Simulation summary

trigonal LaLi3As2 (P-3m1, no. 164); r2SCAN+rVV10; formation enthalpy: -1.18 eV/atom
tetragonal Cu2LiP2 (I4/mmm, no. 139); DFT (r2SCAN); r2SCAN plasma frequency: 4.90 eV; r2SCAN resistivity of a square wire of width 8 nm at 300 K: 26.6 uOhm cm; electrical resistivity due to phonon scattering at 77 K, calculated with Ziman's formula and the r2SCAN functional: 1.37 uOhm cm; phonon-limited temperature coefficient of resistivity α (r2SCAN, 300 K): 0.38 % per K; Drude relaxation time at 300 K (r2SCAN): 20.3 fs; r2SCAN electrical resistivity anisotropy ratio (max/min): 1.3
hexagonal palladium silicide (P-62m, no. 189), wavelength: 633, thickness: 10; r2SCAN, for the best-conducting or the mean polarisation; lowest plasmon energy for the electric field along the most conductive direction or averaged over directions: 16.39 eV
rhombohedral BaNa4AsP (R3m, no. 160); r2SCAN+rVV10 with independent particles and HSE06's gap; electronic contribution to the relative permittivity at the independent-particle level: 7.40; difference in optical absorption threshold between polarizations: 0.03 eV; absorption coefficient at 589 nm: 6.37 per μm
monoclinic Ta3Rb4SbO12 (Pm, no. 6); G0W0 with spin-orbit coupling; calculated band-gap energy: 4.11 eV
cubic cesium telluride (Fm-3m, no. 225), temperature: 300; Boltzmann equation in PET-MAD, on a structure that the potential relaxed and DFT didn't; orientationally averaged κ_ph at T = 300 K from the BTE with MLIP force constants: 0.97 W m-1 K-1; lattice thermal conductivity along the most conductive direction at 300 K from the Boltzmann transport equation with a machine-learned potential: 0.97 W m-1 K-1; lattice thermal conductivity along the least conductive direction at 300 K (BTE, machine-learned potential): 0.97 W m-1 K-1; max-to-min anisotropy ratio of the phonon thermal conductivity at 300 K from BTE calculations with a machine-learned force field: 1.00; average isotopically pure lattice thermal conductivity at 300 K (BTE, machine-learning potential): 0.97 W m-1 K-1; mean relative phonon linewidth at 300 K (BTE, machine-learning potential): 4.0 %
orthorhombic TbBS3 (Pna21, no. 33); DFT (r2SCAN); static dielectric constant κ: 13.2
NaTl6 (P-6m2); DFT (r2SCAN); formation enthalpy: 0.01 eV/atom